Simulation summary

We ran r2SCAN on MoSi2 (I4/mmm) (C11b structure, under a constant hydrostatic tension of 2 GPa, in tension along [100], other stresses relaxed, stress and strain counted from the hydrostatic state) (remark: past the first instability in r2SCAN) and found that its tensile Cauchy stress σ at a strain of 15% is 38.2 GPa, its tensile Cauchy stress σ at a strain of 16.6% is 39.4 GPa, its tensile Cauchy stress σ at a strain of 17.5% is 38.9 GPa, its tensile Cauchy stress σ at a strain of 18.1% is 38.3 GPa, its tensile Cauchy stress σ at a strain of 18.8% is 36.5 GPa and its tensile Cauchy stress σ at a strain of 20% is 32.7 GPa.
When CoSi₂ (Fm3̄m) (cubic fluorite phase, [100] tensile loading, zero lateral and shear stresses) is calculated with PBEsol, the tensile Cauchy stress σ at a strain of 1% is 1.37 GPa, the tensile Cauchy stress σ at a strain of 2.5% is 3.18 GPa, the tensile Cauchy stress σ at a strain of 5% is 5.94 GPa, the tensile Cauchy stress σ at a strain of 7.5% is 8.59 GPa, the tensile Cauchy stress σ at a strain of 10% is 11.0 GPa and the tensile Cauchy stress σ at a strain of 12.5% is 13.3 GPa.